DFT results

An oxygen divacancy in zinc oxide (charge +1, spin 1/2, about C1 symmetry, nucleus: Zn with 3 O at 1.93 Å, 3.3 Å from the atom with the most spin) was studied in r²SCAN on HSE06 geometries (remark: this charge is never the stable one; the isotropic part lacks core polarization), where its a_iso(⁶⁷Zn) equals 65.0 MHz and its Zn-67 anisotropic HFCC A_dip (A∥ = A_iso + 2A_dip) equals 5.62 MHz.

The complex formed by Si substituting for Ga and a Zn vacancy in IGZO (P2/m, #10) (Ga and Zn ordered in rows, charge 0, spin 1/2, about C1 symmetry, nucleus: Zn with 4 O at 1.97 to 1.99 Å, 1.99 Å from the atom with the most spin) was studied in PBEsol on HSE06 geometries (remark: this charge is never the stable one; the isotropic part lacks core polarization), where its a_iso(⁶⁷Zn) equals -14.8 MHz and its Zn-67 anisotropic HFCC A_dip (A∥ = A_iso + 2A_dip) equals -1.63 MHz.